Cu2TiTe3 (space group C2/m), point defect Ti_Cu, Wyckoff position 4i (0.05, 0, 0.15), at the chemical potential limit that most favours the defect | r²SCAN with HSE06 band edges (remark: further charges may be stable) | energy of formation for net charge -1 with the electron chemical potential at the VBM: 1.56 eV
TiNb6Au (space group Amm2), Mössbauer hyperfine parameters of 197Au | DFT-r2SCAN | Mössbauer quadrupole splitting of gold: 2.74 mm/s | principal EFG component Vzz at the Au site: 25.8 ×10²¹ V/m² | gold electric field gradient (EFG) asymmetry parameter: 0.05
Sc6OsTe2 (space group P-62m) | DFT-r2SCAN | principal EFG component Vzz at the Os site: 27.3 ×10²¹ V/m² | osmium electric field gradient (EFG) asymmetry parameter: 0.00 | unsigned quadrupole coupling constant (QCC) of Os: 568 MHz | highest ν_NQR(Os): 284 MHz
Ce2Ni3OsSi4 (space group P-4m2) | DFT-r2SCAN | principal EFG component Vzz at the Os site: -11.2 ×10²¹ V/m² | osmium electric field gradient (EFG) asymmetry parameter: 0.00 | unsigned quadrupole coupling constant (QCC) of Os: 232 MHz | highest ν_NQR(Os): 116 MHz